First-principles data

| crystal | space group | system | functional | remark | result |
|---|---|---|---|---|---|
| adsorbate-free Cu(100) surface | - | ordered monolayer of the thiol C6H6S (R-SH → RS* + ½ H2, R = phenyl), molecular coverage 4.51 nm⁻², 2 per periodic cell | rev-vdW-DF2 | without the metal adatoms that real thiolates bind | mean number of bonds to the surface 4 per molecule; mean bond length from the molecule's S to the surface's Cu 2.35 Å |
| ZnO (P63mc) with Sc on 6.25% of the Zn sites (2.6×10²¹ cm⁻³) | - | periodic array of neutral dopants, at the undoped r2SCAN lattice, no spin-orbit coupling | TASK on r2SCAN geometries | not checked against measurements | shift of the valence band edge on doping (aligned at the host's cores) -0.002 eV; spectral weight kept by the valence band edge 75 %; share of the valence band edge on Sc 0.1 %; shift of the conduction band edge on doping (aligned at the host's cores) -0.049 eV; spectral weight kept by the conduction band edge 97 %; share of the conduction band edge on Sc 1.9 % |
| ordered Mg₀.₅Cd₀.₅Ag | No. 225 | - | PBEsol | not checked against measurements | Fermi surface area summed over both spins 33.3 Å⁻²; mean Fermi velocity 14.1 ×10⁵ m/s; density of states at the Fermi level 0.265 states/(eV atom) |
| amorphous InGaZnO4 | - | In atom (with a share of the trapped electrons; neighbours O at 2.11, 2.11, 2.13 and 2.28 Å; nearest metal In at 3.11 Å; 2.1 Å from the defect) at an O vacancy (charge 0; the missing O was bonded to 2 In, 1 Ga and 1 Zn; nearest metals In at 1.9 Å, Zn at 2.0 Å, Ga at 2.0 Å, In at 2.1 Å and Zn at 3.3 Å) | LAK on r2SCAN geometries | such values missed their lab check, which had only other elements; a learned potential made the glass | quadrupole coupling C_Q of ¹¹⁵In -204 MHz; field-gradient asymmetry η 0.16 |
| an O vacancy in amorphous In-Zn oxide (In:Zn = 5:1) | - | 174-atom sample no. 4 | HSE06 | a learned potential made the glass; not checked against measurements; corrected for the glass's own relaxation | long-range migration barrier from the deepest site (charge +2) 1.31 eV |
| InP | - | Moᵢ | HSE06 | a lower state may be missing; this method missed its lab check on levels | zero phonon line (electron capture at charge +2) 0.92 eV; relaxation energy (electron capture at charge +2) 0.24 eV; mean phonon energy (electron capture at charge +2) 31 meV; lower bound on the Huang Rhys factor (electron capture at charge +2) 7.7; classical barrier to nonradiative capture (electron capture at charge +2) 0.48 eV; emission peak if radiative (electron capture at charge +2) 0.68 eV |
| amorphous In-Ga-Zn-O (In:Ga:Zn = 10:1:1) | - | O atom (of a hydroxyl; neighbours In at 2.18 Å (which has 5 O), In at 2.19 Å (5 O); H at 0.982 Å; 0.98 Å from the defect) at interstitial H (charge +1; as a hydroxyl; nearest metals In at 2.6 Å, In at 2.6 Å, In at 3.0 Å, In at 3.1 Å and In at 3.2 Å), 1 eV broadening, energies calibrated against the measured ZnO peak | LAK with a full core hole on r2SCAN geometries | not checked against measurements; a learned potential made the glass; includes a lasting rearrangement of the glass | peak cross-section of the O K-edge absorption (1st of 2 peaks) 1.21 Mb; peak cross-section of the O K-edge absorption (2nd of 2 peaks) 1.04 Mb |
| Si₂N₂O | No. 36 | Mn_Si, energetically preferred configuration in each charge state | DD-r2SCAN | the supercell may bias an open shell's anisotropy; not checked against measurements | lowest principal value of the elastic dipole (positive if it expands the crystal) (charge -2, Fermi level at the valence band top) 10.1 eV; middle principal value of the elastic dipole (positive if it expands the crystal) (charge -2, Fermi level at the valence band top) 15.7 eV; highest principal value of the elastic dipole (positive if it expands the crystal) (charge -2, Fermi level at the valence band top) 22.2 eV |
| CH₃CH₂O/Ir(111) | - | - | optB88-vdW//rev-vdW-DF2 | the same calculation in rev-vdW-DF2 missed its lab check | formation energy (against CH4(g), H2O(g) and H2(g)) 1.40 eV |
| Mg–La pair (neutral atoms, isolated) | - | lowest potential curve found, separated-atom asymptote set to zero | scalar-relativistic ωB97M-V | not checked against measurements | interaction energy (0.25 Å apart) 7186.5 eV; interaction energy (0.3 Å apart) 4779.1 eV; interaction energy (0.35 Å apart) 3282.9 eV; interaction energy (0.4 Å apart) 2301.7 eV; interaction energy (0.45 Å apart) 1660.5 eV; interaction energy (0.5 Å apart) 1234.2 eV |
| an isolated pair of neutral F and Bi atoms | - | lowest electronic state found, relative to the separate atoms | scalar-relativistic MP2 | not checked against measurements | interaction energy (0.8 Å apart) 236.4 eV |
| Si(100)-(2×1):H,OH (one of each per dimer, OH at the same end of every dimer in a row) | - | band of the bend of OH bonded to Si (mixed with the rock of CH3 bonded to N; one mode per cell) at the reacting site after the step O-H* + Hf(NEtMe)4 → O-Hf(NEtMe)3* + HNEtMe, cell area 1.2 nm² | rev-vdW-DF2 | not checked against measurements; the product may have lower forms | infrared intensity (per cell, field normal to the surface) 16 km/mol |
| reconstructed, initially bare β-Ga₂O₃(010) surface with 0.7 HCl/nm² adsorbed | - | 1.37 nm² surface cell | RPBE//r2SCAN+rVV10 | a rebuilt layer, which a real surface needn't reach | shift of the vacuum level from the unmodified surface (against the potential deep in the slab) -0.20 eV |
| clean Si(001)-2×1, strained by −3.0% in its plane | - | reaction Al (second layer) + Si (top layer) → Al (top layer) + Si (second layer) (direct exchange between the top two layers; the two bonded atoms swap places directly, with no adatom or vacancy to help), 2.22 nm² cell | RPBE//r2SCAN+rVV10 | not checked against measurements; the reference surface relaxed to a lower form | reaction energy -0.37 eV; reaction energy (to the product, at the best site found) -0.45 eV |
| gas-phase dissociation Si2H5(NiPr2)⁻ → SiH3SiH2NCH(CH3)2⁻ + iPr | - | parent molecule: (diisopropylamino)disilane | ωB97M-V//ωB97X-D3(BJ) | not checked against measurements; the ion is at best metastable | dissociation energy at 0 K 0.72 eV |
| EtI adsorbed on β-Si3N4(0001) with 6.0 F and 6.0 NH per nm² | - | intact molecule, surface coverage 0.67 nm^-2 | r2SCAN+rVV10 | - | deformation energy of the surface 0.02 eV; deformation energy of the adsorbate 0.00 eV; interaction energy of the deformed adsorbate and surface -0.47 eV; nonlocal dispersion term of the adsorption energy -0.26 eV |
| layered hexagonal (held flat) Ga0.75Sc0.25N with In on 2.08% of the cation sites | - | stress-free, one quasi-random Ga35Sc12InN48 cell | r2SCAN+rVV10 | not checked against measurements | lattice constant a 3.422 Å; lattice constant c 4.580 Å |
| GaN | No. 186 | inversion boundary (IDB* model) with (101̄0) boundary plane | PBEsol on r2SCAN geometries | not checked against measurements | fault energy 321 mJ/m² |
| Al(CH₃)₃* → Al(CH₃)₂* + CH₃* on Al-terminated θ-CuAl₂(001) with 8.2 preadsorbed Cl atoms per nm² | - | surface cell area 1.46 nm² | rev-vdW-DF2 | the surface itself rearranges; the layer rearranges into a higher form than its reference, and a lower one may exist | Al-C distance in the transition state (breaking bond) 3.45 Å; magnitude of the transition state's imaginary frequency (rigid slab) 54 cm-1; net Bader charge on the adsorbate in the transition state 0.17 e; zero-point correction to the forward barrier -0.03 eV |
| gas-phase ion-pair formation e⁻ + AsMe3 → AsMe2⁺ + CH3⁻ + e⁻ | - | - | ωB97M-V//ωB97X-D3(BJ) | not checked against measurements | thermochemical threshold energy at 0 K 10.45 eV |
| fragmentation of gaseous HfCl₂(NH₂) into HfCl₂ and NH₂⁻ upon electron capture | - | - | ωB97M-V//ωB97X-D3(BJ) | not checked against measurements | thermochemical threshold energy at 0 K 3.75 eV |
| gas-phase reaction Hf(CH3)2Cp2 + Si(OH)(NH2)3 → Hf(OSi(NH2)3)(CH3)2Cp + CpH | - | second reactant: a molecular model of a silanol on nitride; surface modeled: silicon nitride | PW6B95-D3(BJ)//ωB97X-D3(BJ) | not checked against measurements; part of the path wasn't followed, so the barrier may be higher | activation enthalpy at 298 K (from separated reactants, singlet path) 67.9 kJ/mol |
| amorphous WO3 with 4.1 OH per nm² (a model of tungsten's native oxide) versus amorphous SiO2 with 4.1 OH per nm² | - | initial uptake of bis(cyclopentadienyl)dihydridomolybdenum with no inhibitor, precursor at 10 Pa | transition-state theory on HSE06-D3(BJ)//r2SCAN+rVV10 (no better than guessing on published processes) | r2SCAN+rVV10 missed its lab check on sticking probabilities; first steps on ideal surfaces, not a film's selectivity; one patch of a glass that a learned potential made; the limits are for a further step that takes 1 s or no time; the slab has a lower form; this approach missed its lab check on selectivity; uptake on SiO2 may be too high | lower limit of log10 of the uptake rate on oxidised W over that on SiO2 (150 °C) -7.0; lower limit of log10 of the uptake rate on oxidised W over that on SiO2 (250 °C) -0.4; upper limit of log10 of the uptake rate on oxidised W over that on SiO2 (150 °C) 8.0; upper limit of log10 of the uptake rate on oxidised W over that on SiO2 (250 °C) 1.7 |
| Zr5Al4 | P63/mcm | - | rev-vdW-DF2 | - | shortest Al-Al distance 2.881 Å; shortest Al-Zr distance 2.844 Å; shortest Zr-Zr distance 2.881 Å |
| adsorbed InCl₃ on a fluorinated monoclinic HfO₂ (1̄11) surface carrying 18.3 F atoms per nm² | - | intact molecule, surface coverage 0.76 nm^-2 | r2SCAN+rVV10 | partly dissociated, with a bond stretched by over 18%; the surface is metastable, as it has a lower form; a bond of the surface opens | shortest bond from adsorbate Cl to surface Hf 2.51 Å; shortest bond from adsorbate In to surface F 2.15 Å; largest change in In-Cl bond length on adsorption 0.427 Å |
| gaseous LaCl2(SH) | - | - | PBE0-D3(BJ) | - | La-Cl distance (centre to ligand) 2.578 Å; La-S distance (centre to ligand) 2.675 Å; intrinsic atomic orbital charge on the central La 1.16 e; Bader charge on the central La 2.05 e |
| GaAs | No. 216 | Te_As at the ISF on the (111) plane, q = +1 | PBEsol on rescaled r2SCAN geometries (VASP) | not checked against measurements; uncertain by about 0.005 eV from the potential step across the fault | segregation energy (on the site nearest the fault plane, negative if bound, from the side of the polar fault on which the guest's energy is lower) -0.044 eV |
| SiH₂Br/Mo(111) | - | - | RPBE//rev-vdW-DF2 | the same calculation in rev-vdW-DF2 missed its lab check; some starts fell apart, so it may be short-lived | formation energy (against SiH4(g), HBr(g) and H2(g)) -2.21 eV |
| TiB₂ | No. 191 | Co diffusion via vacancies, Ti-site species + V_Ti pair, chemical-potential range cut off by elemental precipitation or spontaneous vacancies, stability against other compounds not imposed | optB86b-vdW on r2SCAN geometries | the same calculation in r2SCAN missed its lab check; may not be converged with the cell's size; diffusion in real samples may be far faster | activation energy of diffusion with equilibrium vacancies (Ti-rich) 10.07 eV; activation energy of diffusion with equilibrium vacancies (B-rich) 6.78 eV |
| HF₂⁻ attack on an Al(OH)₂(H₂O)-NHAl(OH)₂(H₂O) cluster representing AlN with Al–N bond rupture in aqueous medium | - | microsolvated by 3 extra waters, 1 mol/L etchant, metal binds the entering ligand first | PBE0-D3(BJ)/SMD//B3LYP-D4 | this method missed its lab check; the change with temperature is unreliable; the metal has fewer neighbors than in many solids, so may react far more easily than its film; the metal may hold too few waters; ωB97M-V's barriers on metals are below measured ones; forms with a further bridge, which can be much lower, were left out | log10 of the Eyring rate per bond in s⁻¹ (80 °C, 1 mol/L of etchant) 6.2 |
| single Mo atom on unsupported graphene with a six-carbon hole (one ring) functionalized with F, one per rim atom on all 6 rim atoms | - | - | HSE06+rVV10 on r2SCAN+rVV10 geometries | the same calculation in r2SCAN+rVV10 missed its lab check; a lower state that displaces an atom of the sheet isn't counted | binding energy (at its deepest site, against the free atom, positive if bound) 0.67 eV; energy relative to an adatom on the pristine sheet (at its deepest site) -0.40 eV |
| loss of Cl⁻ from YCl₃(PH₃) on gas-phase electron attachment to leave neutral YCl₂(PH₃) | - | - | CCSD(T)//ωB97X-D3(BJ) | not checked against measurements | thermochemical threshold energy at 0 K 2.31 eV |